First-principles data

Crystal; Symmetry; Theory; E_f [eV atom⁻¹]; measured
AuThSi; P-6m2, #187; r2SCAN+rVV10; -0.84; -
BaKBN2; Cmcm, #63; r2SCAN; -0.97; -
SbOCl; P4/nmm, #129; r2SCAN+D4; -1.28; SbOCl (monoclinic, P21/c): formation enthalpy -374 kJ/mol, or -1.29 eV/atom
Be9Te6Se2Br2; P-4m2; r2SCAN+rVV10; -0.63; -
LaPtGe3; I4mm; r2SCAN; -0.80; -
RhAgF4; P21/c, #14; r2SCAN; -1.61; -
dehydrated K-natrolite (Al2K2Si3O10); -; r2SCAN; -3.01; -
Li3NaSiO4; I41/a, #88; r2SCAN; -2.51; -